Calculated properties

P₂Te₃O₁₁ (P2₁/c); HSE06; theoretical least direct gap 4.87 eV; theoretical band gap with spin-orbit coupling 4.78 eV; theoretical least direct gap with spin-orbit coupling 4.78 eV
Y₂SrBa₃Sb₂O₁₂ (R3); r2SCAN; electrons per atom (filled shells, Sb 5p) 1.1; band centre from the valence band top (filled shells, Sb 5p) -3.96 eV; electrons per atom (filled shells, O 2p) 5.1; band centre from the valence band top (filled shells, O 2p) -1.61 eV
orthorhombic GeS₂; r2SCAN+rVV10; electrons per atom (filled shells, Ge 4s) 1.2; band centre from the valence band top (filled shells, Ge 4s) -9.74 eV; electrons per atom (filled shells, Ge 4p) 2.2; electrons per atom (filled shells, S 3p) 4.5; band centre from the valence band top (filled shells, S 3p) -2.09 eV
Mg3CoPd2Sn3 (P-62m), 119Sn Mössbauer spectrum; r2SCAN; isomer shift against CaSnO3 or SnO2 (Sn) 1.88 mm/s; quadrupole splitting (Sn) -0.88 mm/s; field gradient Vzz (Sn) 10.1 ×10²¹ V/m²; field gradient's asymmetry (Sn) 0.53